(111) cubic ordered W$_{0.5}$Mo$_{0.5}$ surface in Fd$\bar{3}$m, terminated by Mo over W by DFT (r2SCAN) => perpendicular relaxation of the outermost molybdenum atoms away from the slab's central plane -0.28 Å
BeCdSi2P4 in I-4, (110) surface, ending in CdSiP2 over P, from the bulk band edges by DFT (r2SCAN) => CBM depth below vacuum 3.85 eV
(110) cubic Cu$_{6}$GaO$_{8}$ surface in Fm$\bar{3}$m, terminated by a half layer of O over a half layer of Cu, a half layer of O and Cu$_{2}$GaO$_{4}$ by DFT (r2SCAN) => work function Φ 5.36 eV
Sr2TiO(PO4)2 in Cc, Sr vacancy, site 4a at -0.0 0.04 -0.0 by r²SCAN with HSE06 band edges => zero-phonon transition energy for electron capture by the q = -1 defect 3.02 eV, relaxation energy for electron capture in charge state -1 1.31 eV, average vibrational quantum for electron capture by a centre of charge -1 80 meV, lower bound on the Huang–Rhys factor S for electron capture in charge state -1 16.4, classical ΔE$_{b}$ for nonradiative electron capture at charge -1 0.56 eV, emission peak energy for radiative electron capture in charge state -1 1.71 eV
triclinic LiAu$_{2}$Br$_{5}$ in P1 by r²SCAN+rVV10 => energy above hull (E$_{hull}$) 90 meV atom⁻¹, energy of cohesion 2.56 eV atom⁻¹, mass per unit volume 5.61 g/cm^3, DFT+SOC formation energy -0.471 eV atom⁻¹
wurtzite AlN in P63mc, B on Al's site next to Li on Al's site by hybrid DFT (HSE06) (remark: the host may rearrange around B_Al–Li_Al(+2)) => binding energy of the complex for p-type limit, E$_{F}$ = E$_{v}$ (positive = bound) 0.50 eV
orthorhombic ZnSe$_{2}$O$_{5}$ (zinc diselenite) in Pbcn, Zn self-interstitial by r²SCAN with HSE06 band edges (remark: further charges may be stable) => 300 K emission peak width (FWHM) for capture of a CBM electron by the +2 charge state 0.68 eV
β-Ga2O3 in C2/m, Ge on Ga's site next to Si on Ga's site by hybrid DFT (HSE06) => binding energy of the complex for Fermi level at the host's own trapped hole's level (positive = bound) -0.36 eV, binding energy of the complex for E$_{F}$ = E$_{v}$ + E$_{g}$/2 (positive = bound) -0.36 eV, binding energy of the complex for n-type limit, E$_{F}$ = E$_{c}$ (positive = bound) -0.36 eV, binding energy of the complex for neutral defects (positive = bound) -0.36 eV
rutile titanium dioxide, Cu diffusing interstitially, charge state +1 by hybrid DFT (HSE06) => E$_{mig}$ along [0 0 1] 0.08 eV
MnF5 in P21, (021) surface, ending in F over half a plane of F, F, F (out of MnF), half a plane of F, Mn, half a plane of F, F, MnF3 (out of MnF4) and F, from the bulk band edges by hybrid DFT (HSE06) (remark: The electron affinity lies outside the usual range, so it may be wrong) => CBM depth below vacuum 9.18 eV
(001) tetragonal FeGa$_{2}$Se$_{4}$ surface in I$\bar{4}$, terminated by a half layer of Ga over 2 Se by DFT (r2SCAN) => calculated surface electronic gap 0.28 eV
Ag4CdSi2S7 in Cc, Ag vacancy, site 4a at 0.22 0.3 0.08, in the growth that favours it most by r²SCAN with HSE06 band edges (remark: further charges may be stable) => formation energy ΔE$_{f}$ with the Fermi level at the center of the bandgap -0.04 eV
(210) cubic ordered In$_{0.75}$Al$_{0.25}$As surface in P$\bar{4}$3m, terminated by As over 2 In, from the bulk band edges by r²SCAN+rVV10 => ionization potential 4.79 eV
(211) tetragonal PdPb$_{2}$ surface in I4/mcm, terminated by Pd over Pb by DFT (r2SCAN) => perpendicular relaxation of the outermost palladium atoms away from the slab's central plane -0.55 Å
famatinite Cu$_{3}$SbS$_{4}$ in I$\bar{4}$2m, Mn at infinite dilution by DFT (r2SCAN) (remark: it replaces Sb; with a chemical potential of -0.85 eV for the replaced atom) => ΔH$_{sol}$ (elemental solute reference) -2.36 eV
monoclinic SrRuO$_{3}$ (SRO) in Cm, (20$\bar{1}$) facet, terminated by SrO over 2 O by DFT (r2SCAN) => work function Φ 3.75 eV [measured: SrRuO3 (Pnma): work function = 5.3 eV]
(001) tetragonal SrPtCuGa$_{2}$ surface in P4/nmm, terminated by a half layer of Sr over Pt and, on the other side, terminated by a half layer of Sr over Ga by DFT (r2SCAN) => γ$_{avg}$ 1.13 J m⁻², average of the principal surface stresses (mean of both faces, tension positive) 0.7 N/m
(001) tetragonal Nb$_{5}$MoSn$_{2}$ surface in P$\bar{4}$m2, terminated by a half layer of Nb over Nb$_{2}$Sn by DFT (r2SCAN) => perpendicular relaxation of the outermost niobium atoms away from the slab's central plane -0.27 Å
(001) triclinic Ag$_{2}$CdZn$_{3}$Ga$_{2}$S$_{8}$ surface in P1, terminated by S over CdZn, from the bulk band edges by DFT (r2SCAN) => CBM depth below vacuum 4.19 eV
(001) tetragonal Nb$_{2}$AuSn surface in I4/mmm, terminated by AuSn over 2 Nb by DFT (r2SCAN) => work function Φ 4.84 eV
AgCrF4 in P21/c, (100) surface, ending in half a plane of Ag over F, from the bulk band edges by r²SCAN+U => ionization potential 5.15 eV
trigonal Li$_{2}$PoBr$_{6}$ in P$\bar{3}$1m by r²SCAN+rVV10 => exfoliation energy 11.4 meV/Å², energy per atom required to isolate a layer from the bulk 51 meV atom⁻¹, exfoliation energy E$_{exf}$ referenced to a more stable stacking sequence 11.6 meV/Å²
(001) monoclinic NbNi$_{4}$P$_{16}$ surface in C2/c, terminated by a half layer of Nb over P by DFT (r2SCAN) => azimuthally averaged tensile surface stress 1.1 N/m
Cu8O7 in Cm, (110) surface, ending in O over 2 Cu, O, O, 2 Cu, O, O, 2 Cu and O by DFT (r2SCAN) => work function Φ 6.01 eV
KPO2F2 in Pnma, (100) surface, ending in half a plane of F over PO2, F, K, half a plane of F and K by DFT (r2SCAN) => energy of occupied surface states above the valence band maximum 0.94 eV, azimuthally averaged tensile surface stress 0.1 N/m
monoclinic InGaZnO$_{4}$ (IGZO) in P2/m, W dopant on an In site paired with a Sn dopant on a Ga site, ordered alloy structure by hybrid DFT (HSE06) (remark: Sn_Ga–W_In(+2) can rearrange into a lower defect) => magnetic moment (q = +2) 2 μ_B
Y2VO5 in C2/c, (110) surface, ending in O over VO by r²SCAN+U => calculated surface electronic gap 1.17 eV
La3ONS2 in C2/m, Mg on La's site, site 4i at 0.2 0 0.67, in the growth that favours it most by r²SCAN with HSE06 band edges => formation energy E$_{f}$ of the defect with charge 0 for a Fermi level at the top of the valence band 2.80 eV, formation energy E$_{f}$ of the defect with charge -1 for a Fermi level at the top of the valence band 3.61 eV
m-hafnia, Lu dopant on a Hf site paired with a Ca dopant on a Hf site by PBE0 (remark: the host may rearrange around Ca_Hf–Lu_Hf(0); the host may rearrange around Ca_Hf(0)) => binding energy of the complex for Ca$_{Hf}^{0}$ + Lu$_{Hf}^{0}$ → (Ca$_{Hf}$-Lu$_{Hf}$)$^{0}$ (positive = bound) 0.79 eV
chalcopyrite CuBS$_{2}$, missing S atom by DD-RSH-CAM (remark: further charges may be stable) => (0/2+) transition level above the valence band 1.18 eV, (0/2+) transition level below the conduction band 1.94 eV, (-/0) acceptor level above the valence band 1.72 eV, (-/0) acceptor level below the conduction band 1.40 eV, (2-/-) double acceptor level above the valence band 2.63 eV, (2-/-) double acceptor level below the conduction band 0.49 eV
cubic C (carbon) in Fd$\bar{3}$m, H at an interstitial site paired with Si on a lattice site by hybrid DFT (HSE06) (remark: Si_C–H_i(0) is lower with its parts further apart) => (0/+) donor level above the valence band 2.03 eV, (0/+) donor level below the conduction band 3.28 eV, (-/0) acceptor level above the valence band 3.66 eV, (-/0) acceptor level below the conduction band 1.65 eV
MgCdTe2 in Pmn21, (110) surface, ending in MgCdTe2 over MgCdTe2, from the bulk band edges by r²SCAN+rVV10 => CBM depth below vacuum 3.82 eV